Computed values

LDA predicts that Y2ScGaN4 in P4mm (keeping the Y2ScInN4 lattice) has a computed smallest direct gap of 0.346 eV.